Computed values

Crystal	System	Theory	Remark	C_Q (e²qQ/h) of ¹⁷O [MHz]
a-InGaZnO$_{4}$ (cooling rate 270 K/ps)	O atom (bonded to 1 In and 3 Zn at 1.93 to 2.09 Å), defect-free, quenched sample 7	LAK on r2SCAN geometries	such values missed their lab check; a learned potential made the glass	2.56